First-principles data

* Cs2RbAsF6 in Fm-3m: HSE06 calculated smallest direct gap 5.861 eV
* Ca4SnGeS6 in C2/m: SCAN+rVV10 calculated smallest direct gap 1.754 eV
* BaPbSc4O8 in Pm: r²SCAN calculated smallest direct gap 4.359 eV
* CH3SiNO in Pnma, +2% (001) biaxial strain, out-of-plane dimension fixed: rev-vdW-DF2 calculated smallest direct gap 5.972 eV
* RbPbCl3 in R-3, (11-20) plane strained biaxially by +1.6%: ωB97X calculated smallest direct gap 9.105 eV
* Pb2Cd2S3Te in R3m: HSE06 calculated smallest direct gap 1.717 eV
* Sc3GaAl4N8 in Cm: evGW0@r2SCAN calculated smallest direct gap 4.681 eV
* S in C2/c, pressurized to 8 GPa: HSE06+D3 calculated smallest direct gap 2.894 eV
* CaK2I4 in C2/m, on the lattice of CaTl2I4: evGW0@r2SCAN calculated smallest direct gap 6.155 eV
* SnCd3STe3 in P3m1, (11-20) plane strained biaxially by -1.6%: HSE06 calculated smallest direct gap 1.884 eV, energy relative to the unstrained cell 2.840 meV/atom, mean in-plane stress, positive in tension -0.745 GPa
* C10H14O4Pt in P-1, pressurized to 6 GPa: LDA calculated smallest direct gap 1.915 eV
* CsYCl2Br2 in R3m, on the lattice of RbYCl2Br2: HSE06@PBE calculated smallest direct gap 5.713 eV